{"compound": "a single Ni adatom on Re(0001)", "method": "r2SCAN+rVV10", "nearest Re neighbor distance in the transition-state geometry of the most favorable hop [Å]": 2.38, "saddle-point height over the outermost atom of the clean surface, lowest-energy hopping path [Å]": 1.88, "QTAIM (Bader) charge at the saddle point of the lowest-barrier hop [e]": -0.05, "adatom local spin magnetic moment, magnitude, by Hirshfeld analysis at the saddle of the minimum-barrier hop [μB]": 0.92}